Computed values

* a C dangling bond (backed by three Si) with added H near the interface of SiO2 on the polar faces of 4H-SiC (model 2), 0.9 Å into the 4H-SiC from interface 2, the C face, (000-1), of 4H-SiC against SiO2: HISS (remark: one site in one model; a lower structure may be missing; the same calculation in HSE06 missed its lab check) passivation reaction energy referenced to H2 molecules, with the Fermi level at midgap of 4H-SiC (negative = exothermic) -2.28 eV